When ZnS₂ (P6₃/mmc) is calculated with r²SCAN+rVV10, the calculated band gap of a free layer is 1.12 eV.

We ran r²SCAN+rVV10 on 2H-MoSe2 (P63/mmc) and found that its calculated band gap of a free layer is 1.56 eV.

We ran r²SCAN+rVV10 on BiSiSe₃ (R-3) and found that its calculated band gap of a free layer is 1.83 eV.

We ran r²SCAN+rVV10 on Ho₂Te₅O₁₃ (P-1) (remark: 4f levels left out) and found that its calculated band gap of a free layer is 3.55 eV.

We ran r²SCAN+rVV10 on V₄CoNi₃Te₈ (Pm) and found that its calculated band gap of a free layer is 0.00 eV.